DFT results

Ag16Bi3Ca4Sb (P-43m); OFR2 (remark: doubtful); density of states within about 0.4 eV of the Fermi level 0.337 states/eV per atom
Ag8Ge (C2/m); AM05 (remark: doubtful); density of states within about 0.4 eV of the Fermi level 0.257 states/eV per atom
Ba2IrNiO6 (Fm-3m), copper on the nickel site (Cu_Ni), substituted fraction x = 1/4; DFT-PBEsol (remark: doubtful: the moment doesn't fit the electron count, so bands are partly filled on this k-mesh); density of states within about 0.4 eV of the Fermi level 0.510 states/eV per atom; spin polarisation near the Fermi level 9.23 %; net spin moment of the cell 18.2 μB; largest spin moment on one atom 1.655 μB
AgRh2Zr2 (P4/mbm), titanium on the zirconium site (Ti_Zr), substituted fraction x = 1/12; DFT-HSE06; density of states within about 0.4 eV of the Fermi level 0.500 states/eV per atom